First-principles data

Q: What does r2SCAN+rVV10 give for monoclinic (P21/c) Hf0.5Zr0.5O2 with La on 6.25% of the cation sites, Ge on 3.12% of the cation sites and compensating vacancies on 1.56% of the O sites (stress-free, one quasi-random Zr15Hf14La2GeO63 cell) (remark: not checked against measurements)?
A: The minimum pseudocubic lattice parameter is 5.141 angstrom, the bpc (apc ≤ bpc ≤ cpc) is 5.206 angstrom and the max(apc, bpc, cpc) is 5.320 angstrom.

Task: estimate the r2SCAN+rVV10 result for t-phase Hf0.5Zr0.5O2 (space group P42/nmc) with 6.25 cation% Y and 6.25 cation% Ta (zero stress, one Hf14Zr14Y2Ta2O64 special quasirandom structure (SQS)) (remark: not checked against measurements).
Answer: minimum pseudocubic lattice parameter 5.075 angstrom, bpc (apc ≤ bpc ≤ cpc) 5.082 angstrom and max(apc, bpc, cpc) 5.199 angstrom